With ωB97M-V//ωB97X-D3(BJ), we obtain for the gas-phase dissociative ionization e⁻ + InH3(PMe3) → InH2(PMe3)⁺ + H + 2 e⁻ (remark: not checked against measurements) a thermochemical threshold energy at 0 K of 8.38 eV.